{"compound": "SrIrN", "space_group": "P4/mmm", "method": "r²SCAN+D3", "heat of formation [eV atom⁻¹]": -0.74}
{"compound": "monoclinic TaSeS", "space_group": "No. 11", "method": "r²SCAN, for the best-conducting or the mean polarisation", "energy of the lowest-lying plasmon mode for the most conducting or the mean polarization [eV]": 21.01}
{"compound": "trigonal Ba3Nb6Si4O26", "space_group": "No. 157", "method": "PBE0", "calculated E_g (direct) [eV]": 5.30, "mass per unit volume [g/cc]": 4.51}
{"compound": "tetragonal LiGaSi2N4", "space_group": "No. 82", "method": "hybrid DFT (HSE06)", "calculated bandgap energy [eV]": 4.58}
{"compound": "Rb4(NO2)I3", "space_group": "C2", "method": "DFT (r2SCAN)", "heat of formation [eV atom⁻¹]": -1.42}
{"compound": "WO2I2", "space_group": "I4/mmm", "experimental value": "WO2I2 (phase not stated): density 6.39 g/cm³", "method": "optB86b-vdW", "mass per unit volume [g/cc]": 6.33, "energy above the lowest-energy combination of other phases [meV atom⁻¹]": -40, "electronic density of states at the Fermi level N(E_F) [per eV per atom]": 0.21}
{"compound": "trigonal NaLiTl", "space_group": "No. 164", "method": "DFT (r2SCAN)", "heat of formation [eV atom⁻¹]": -0.16}
{"compound": "LiPCl6", "space_group": "R-3", "method": "r²SCAN+rVV10", "net magnetic moment μ [μB per atom]": 0.00}
{"compound": "LaY2Si", "space_group": "R-3m", "method": "DFT (PBEsol)", "volume per atom [A^3/atom]": 28.8}
{"compound": "cubic RbLiBeF4", "space_group": "No. 216", "method": "r²SCAN, of the electrons alone, at long wavelengths", "index of refraction": 1.319, "optical birefringence": 0.000}
{"compound": "Ta3In", "space_group": "P4/mmm", "method": "DFT (PBEsol)", "net magnetic moment μ [μB per atom]": 0.00}
{"compound": "tetragonal LiSn", "space_group": "No. 123", "method": "phonons alone in PBEsol, at 300 K", "electron mean free path at 300 K [nm]": 11.6}
{"compound": "hexagonal NaLi2Cu2P2", "space_group": "No. 186", "method": "DFT (r2SCAN)", "principal plasma energy ratio ħω_p,mid/ħω_p,max": 1, "red-green coordinate a* minus yellow-blue coordinate b*": -5}
{"compound": "Cd2PI", "space_group": "I-42d", "method": "evGW0 from r²SCAN", "E_g^dir (evGW₀) [eV]": 2.36}
{"compound": "Ag3HgVO4", "space_group": "P1", "method": "DFT (r2SCAN)", "heat of formation [eV atom⁻¹]": -1.18}
{"compound": "cubic Cs2NaAsI6", "space_group": "No. 225", "method": "r²SCAN+rVV10", "volume per atom [A^3/atom]": 41.6}
{"compound": "cubic HoAg2Tl", "space_group": "No. 225", "method": "DFT (PBEsol)", "mass per unit volume [g/cc]": 11.84, "electronic density of states at the Fermi level N(E_F) [per eV per atom]": 0.33}
{"compound": "hexagonal Li10N3Br", "space_group": "No. 187", "method": "hybrid DFT (HSE06)", "calculated E_g (direct) [eV]": 2.81, "mass per unit volume [g/cc]": 1.78, "energy above the lowest-energy combination of other phases [meV atom⁻¹]": -6}
{"compound": "cubic PdGaGe", "space_group": "No. 216", "method": "linear response in r²SCAN", "electron-phonon mass enhancement parameter λ at the r2SCAN level": 0.73}
{"compound": "Li6Zr4S11", "space_group": "C2/m", "method": "hybrid DFT (HSE06)", "calculated bandgap energy [eV]": 1.88}
{"compound": "Ba3WO3N2", "space_group": "I4cm", "method": "r²SCAN+rVV10", "net magnetic moment μ [μB per atom]": 0.00}
{"compound": "trigonal LuAgTe2", "space_group": "No. 156", "method": "r²SCAN+rVV10", "heat of formation [eV atom⁻¹]": -0.97}
{"compound": "tetragonal NaCu2Ge2", "space_group": "No. 139", "method": "DFT (r2SCAN)", "volume per atom [A^3/atom]": 17.1}
{"compound": "Ba4CdPb6", "space_group": "P-6m2", "method": "r²SCAN+rVV10", "mass per unit volume [g/cc]": 7.57, "energy above the lowest-energy combination of other phases [meV atom⁻¹]": 57, "E_coh [eV atom⁻¹]": 3.22, "electronic density of states at the Fermi level N(E_F) [per eV per atom]": 0.45}
{"compound": "HfCu2", "space_group": "P6/mmm", "method": "DFT (r2SCAN)", "net magnetic moment μ [μB per atom]": 0.00}
{"compound": "CsCl-type YTl", "space_group": "No. 221", "method": "linear response in PBEsol", "λ_ep": 0.30}
{"compound": "tetragonal HoRh2Si2", "space_group": "No. 139", "method": "DFT (r2SCAN)", "remark": "4f moments left out", "net magnetic moment μ [μB per atom]": 0.00}
{"compound": "rhombohedral YPt3H", "space_group": "No. 160", "method": "DFT (PBEsol)", "heat of formation [eV atom⁻¹]": -0.82}
{"compound": "tetragonal LiSr4Pd3H12", "space_group": "No. 123", "method": "DFT (r2SCAN)", "net magnetic moment μ [μB per atom]": 0.00}
{"compound": "BaSn2S5", "space_group": "Pccn", "method": "r²SCAN+rVV10 with independent particles and HSE06's gap, where absorption reaches 1 per μm", "remark": "by direct transitions alone, 0.25 eV above the indirect gap", "absorption onset (α = 1 μm⁻¹) [eV]": 2.76}
{"compound": "tetragonal Ta2ReTe2", "space_group": "No. 139", "method": "r²SCAN+rVV10", "largest plasma energy ħω_p along any direction [eV]": 5.14, "mean in-plane plasma energy ħω_p [eV]": 5.14}
{"compound": "hexagonal AlRhO3", "space_group": "No. 194", "method": "DFT (r2SCAN)", "remark": "without LO-TO splitting", "maximum zone-center phonon frequency (no LO-TO splitting) [cm^-1]": 741}